First-principles data

## monoclinic HfO₂ (P2₁/c), silicon–vacancy complex (Si_Hf–V_O), O site surrounded by 3 Hf atoms averaging 2.08 Å away, m_tot(q = +2) = 0 μB, m_tot(q = +1) = 1 μB
hybrid DFT (HSE06) results
remark: one charge is never the lowest (negative U)
ΔQ (+2/+1): 4.84 amu^½ Å
ΔR_max between charge states +2 and +1: 0.41 Å

## reaction AlH3(N(CH3)3)* → AlH3* + N(CH3)3* on Al-terminated RuAl(100) precovered with 1.9 PF3 per nm², supercell area of 1.07 nm²
optB88-vdW//rev-vdW-DF2 results
remark: the same calculation in rev-vdW-DF2 missed its lab check on clean surfaces' barriers; only an estimate, as no saddle converged; a reactant or product has no intact minimum
apparent activation barrier, referenced to the gas-phase reactant: -1.24 eV
E_TS(covered) − E_TS(clean), both relative to the gas phase: 0.09 eV

## SiH2CH3 adsorbed on Si-terminated IrSi(011) (axes b < a < c) precovered with 2.5 CH2CHCH2 per nm², supercell area of 1.57 nm²
rev-vdW-DF2 results
remark: this method missed its lab check on clean surfaces
formation energy (gas-phase references: CH₄, SiH₄, H₂): -1.43 eV
shift in adsorption energy vs. the clean surface (positive if weaker): -0.09 eV

## Cu (Fm3̄m), (100) cleavage with Sc replacing Cu atoms at the fracture plane, scandium sheet concentration 3.92/nm², equivalent to 1 in every 4 primitive planar cells, neutral supercell, split at an interlayer distance of 1.79 Å
DFT (r2SCAN) results
cleavage stress σ at an opening of 0.25 Å (unrelaxed): 15.8 GPa
cleavage stress σ at an opening of 0.45 Å (unrelaxed): 20.8 GPa
cleavage stress σ at an opening of 0.65 Å (unrelaxed): 21.9 GPa
cleavage stress σ at an opening of 0.9 Å (unrelaxed): 20.2 GPa
cleavage stress σ at an opening of 1.4 Å (unrelaxed): 13.0 GPa
cleavage stress σ at an opening of 2.2 Å (unrelaxed): 4.92 GPa

## O2 Ru1 (P4₂/mnm), phosphorus interstitial migration, transport along [001], the axis of lowest mobility
RPBE + harmonic transition-state theory on rescaled r²SCAN geometries and vibrations results
remark: not checked against measurements; run without spin, though r2SCAN would give the crystal moments; one saddle of the network is mostly a move of host atoms, with an assumed prefactor; a lower path may have been missed; most of the impurity would be trapped at vacancies, so a measured diffusivity would be lower
log10 of the diffusion coefficient in m²/s at 100 °C: -31.0
log10 of the diffusion coefficient in m²/s at 400 °C: -20.4
log10 of the diffusion coefficient in m²/s at 800 °C: -15.5
diffusion E_a (local Arrhenius slope, 400 °C): 1.76 eV
log10 of the diffusion pre-exponential factor D_0 (m²/s) at 400 °C: -7.3

## zinc-blende ZnS(110) covered with one H₂S per outermost Zn, of which one third are split into SH and H, reaction S-H* + Si2Cl6 → S-Si(SiCl3)Cl2* + HCl (first ligand exchange; SiCl3 = trichlorosilyl), 1.22 nm² supercell
transition-state theory on ωB97M-V//r²SCAN+rVV10 results
remark: r2SCAN+rVV10 missed its lab check on barriers; the reference surface relaxed to a lower form
log10(k/s⁻¹) from the adsorbed state at 300 °C: 5.6
log10(k/s⁻¹) from the adsorbed state at 400 °C: 6.5

## Ge substituting for Al at the (112)[1-10] symmetric tilt grain boundary in θ-CuAl2, substituting on the most open Al site, one solute atom per 0.83 nm²
DFT (r2SCAN) results
remark: not checked against measurements
segregation energy relative to a substitutional site in bulk CuAl₂ (negative = favorable segregation): -0.04 eV

## decomposition of chemisorbed or physisorbed SiF₂I₂ to surface-bound SiFI₂ and F on Si/Ti-terminated Ti₅Si₃(0001)
RPBE//rev-vdW-DF2 results
remark: the program warned about an electronic state; an adsorbate has partly split; the barrier may be too low, as DFT didn't follow the whole path; it probably has a faster way to split
intrinsic activation energy of the surface step, from the adsorbed reactant: 0.14 eV